formula & case & theory & remark & outward kinetic energy left to the Al once it has escaped (estimated after a recoil of 18.42 eV) [eV] \\
\hline
α-phase Al$_{2}$O$_{3}$(0001), bare & recoil ejection of Al from the surface, outermost Al atom held by 3 Al-O bonds to the surface, recoil direction 25° from the outward normal with random open azimuth, 1.37 nm² cell, 0 K & r²SCAN molecular dynamics & not checked against measurements; it probably comes clear as an ion, and the cost of making it neutral is counted & 0.30 \\